Crystal & System & Functional & Remark & Result \\
\hline
atomic O adsorbed on α-cristobalite SiO2(101) with 4.9 Si-H per nm² & 0.61 adsorbates per nm² & r2SCAN+rVV10 & at best metastable, as a reacted form is lower in r2SCAN+rVV10; a bond of the surface opens & total Bader charge summed over the adsorbate atoms, net of nuclear charge -0.85 e; change in vacuum level on adsorption -0.02 eV; absolute Hirshfeld spin moment of the adsorbate 0.00 μ_B \\
O interstitial in amorphous InGaZnO4 & at a site where it rests at charge 0 as a peroxide ion, with O bonded to Ga at 2.04 Å, Zn at 2.16 Å, In at 2.27 Å, and O bonded to Ga at 2.06 Å, Ga at 2.15 Å, In at 2.42 Å, Fermi level at the conduction band minimum, against ½O2 & HSE06 (relaxed in HSE06) & a learned potential made the glass; not checked against measurements, and a related check on crystals missed; one site in one model & formation energy in charge state 0 0.80 eV; formation energy in charge state -1 0.25 eV; formation energy in charge state -2 -0.84 eV \\